Sc at the Σ5 (310)[001] symmetric tilt grain boundary in bcc Mo, 1.27 solute atoms/nm²
functional: RPBE
remark: the same calculation in r2SCAN missed its lab check
strongest-binding-site segregation energy, relative to the most stable site in bulk Mo (negative if bound): -0.31 eV